transition-state theory on HSE06-D3(BJ)//r2SCAN+rVV10 with a ωB97M-V cluster correction gives the etch step (*O)SiF3 + SF4(g) → *OSF3 + SiF4(g) (SF4 breaking the last Si-O back bond; once the site has reacted with 2 HF) on amorphous SiO₂ surface bearing 4.1 OH per square nanometer (surface Si with pre-reaction bonds to F of 1.56, 1.57 and 1.57 Å and to O of 1.60 Å, of which the 1.60 Å one breaks, lateral cell area 1.45 nm²) (remark: r2SCAN+rVV10 missed its lab check on barriers; one patch of a glass that a learned potential made; one site of one small amorphous model; the products lie above the transition state; the surface is metastable, as it has a lower form) a log10 of the forward rate per vacant site (s⁻¹) from the gas at a reactant partial pressure of 1 Torr and 25 °C of -3.9, a log10 of the forward rate per vacant site (s⁻¹) from the gas at a reactant partial pressure of 1 Torr and 250 °C of -2.1, a log10 of the forward rate per vacant site (s⁻¹) from the gas at a reactant partial pressure of 1 Torr and 600 °C of -1.0, a log10 of the rate constant in s⁻¹ for reaction from the adsorbed state at 25 °C of 0.9, a log10 of the rate constant in s⁻¹ for reaction from the adsorbed state at 250 °C of 5.2 and a log10 of the rate constant in s⁻¹ for reaction from the adsorbed state at 600 °C of 7.6.